[SCAN+rVV10] YAlO3 in #74, -1% uniaxial strain along [100]: strain energy = 1.345 meV atom⁻¹, tension-positive uniaxial stress = -3.787 GPa
[r²SCAN+D3(BJ)] HfRuI6 in P-31m, -0.75% biaxial strain in the (0001) plane: strain energy = 0.321 meV atom⁻¹, mean in-plane stress (negative in compression) = -0.196 GPa
[SevenNet-l3i5 (machine-learned potential)] TiSi3C4 in #25, +1% biaxial strain in the (001) plane: strain energy = 1.598 meV atom⁻¹, mean in-plane stress (negative in compression) = 2.326 GPa
[EAM (force field)] MoSi2-type Zr2Pd in #139, +1.5% shear strain between [110] and [001]: strain energy = 0.953 meV atom⁻¹, shear stress component = 0.969 GPa
[r²SCAN+D3(BJ)-ATM] RbKZnSn in #11, +2.4% biaxial strain in the (001) plane: strain energy = 1.858 meV atom⁻¹, mean in-plane stress (negative in compression) = 0.333 GPa
[rVV10] trigonal GeSb4Te7, +0.75% uniaxial strain along [11-20]: strain energy = 0.304 meV atom⁻¹, tension-positive uniaxial stress = 0.389 GPa
[DFT (r2SCAN)] Al4NP2Sb in #115, +0.8% biaxial strain in the (110) plane: strain energy = 1.172 meV atom⁻¹, mean in-plane stress (negative in compression) = 1.220 GPa
[DFT (LDA)] ordered Mg0.5Zn0.5S0.75Se0.25 in #156, +2% uniaxial strain along [11-20]: strain energy = 1.694 meV atom⁻¹, tension-positive uniaxial stress = 1.299 GPa
[DFT (LDA)] Nb2MoO8 in #1, +2.4% biaxial strain in the (001) plane: strain energy = 12.13 meV atom⁻¹, mean in-plane stress (negative in compression) = 5.557 GPa
[DFT (r2SCAN)] Al3PAs2 in #119, -2% biaxial strain in the (001) plane: strain energy = 7.299 meV atom⁻¹, mean in-plane stress (negative in compression) = -2.708 GPa
[rigid-ion Morse (force field)] Mg2SiO4 in P-3m1, +3.6% uniaxial strain along [11-20]: strain energy = 3.971 meV atom⁻¹, tension-positive uniaxial stress = 3.151 GPa
[DFT (r2SCAN)] Pb6S3SeTe2 in #12, +1.8% shear strain between [010] and [100]: strain energy = 1.471 meV atom⁻¹, shear stress component = 0.882 GPa